Computed values

P21/c HfO2 with 6.25% of the cations replaced by Sn, σ = 0, single SQS configuration, Hf30Sn2O64 | LDA (remark: not checked against measurements) | smallest of the three pseudocubic lattice parameters: 5.050 Å | pseudocubic lattice parameter bpc, with apc ≤ bpc ≤ cpc: 5.138 Å | largest pseudocubic lattice parameter: 5.221 Å
Sn:ZrO2 in the antipolar Pbca phase, 37.5 cation% Sn, σ = 0, single SQS configuration, Zr20Sn12O64 | PBEsol (remark: not checked against measurements) | smallest of the three pseudocubic lattice parameters: 5.021 Å | pseudocubic lattice parameter bpc, with apc ≤ bpc ≤ cpc: 5.076 Å | largest pseudocubic lattice parameter: 5.231 Å
tetragonal (P42/nmc) HfO2:Tm with Tm at a cation-site fraction of 12.5% and compensating V_O at an O-site fraction of 3.12%, σ = 0, single SQS configuration, Hf28Tm4O62 | LDA (remark: not checked against measurements; the tetragonal cell is distorted, and is tetragonal only on average; nearer to cubic than to tetragonal) | smallest of the three pseudocubic lattice parameters: 5.043 Å | pseudocubic lattice parameter bpc, with apc ≤ bpc ≤ cpc: 5.053 Å | largest pseudocubic lattice parameter: 5.062 Å
tetragonal (P42/nmc) ZrO2:Gd with Gd at a cation-site fraction of 12.5% and compensating V_O at an O-site fraction of 3.12%, σ = 0, single SQS configuration, Zr28Gd4O62 | HSE06 (remark: not checked against measurements; the tetragonal cell is distorted, and is tetragonal only on average) | smallest of the three pseudocubic lattice parameters: 5.137 Å | pseudocubic lattice parameter bpc, with apc ≤ bpc ≤ cpc: 5.138 Å | largest pseudocubic lattice parameter: 5.166 Å